Calculated properties

At the r2SCAN+rVV10 with HSE06 band edges level, nitrogen incorporated on the sulfur sublattice (N_S) in MoW2Se2S4 (P-6m2) (site 2h at 1/3 2/3 0.41, in the growth that favours it most) shows a defect formation energy E^f for a mid-gap Fermi level of 1.12 eV. According to r2SCAN+rVV10 with HSE06 band edges, tantalum incorporated on the titanium sublattice (Ta_Ti) in Ti2RbBr9 (P2/c) (in equilibrium with the phases into which the crystal would decompose) has a defect formation energy E^f for a mid-gap Fermi level of -0.16 eV.